First-principles data

CdGaSbTe (R3m) by GW (G0W0 from HSE06) → computed energy gap 0.9 eV
OF2 (I41/amd) by HSE06+D3 (remark: doubtful: two programs disagree under rVV10) → computed energy gap 6.1 eV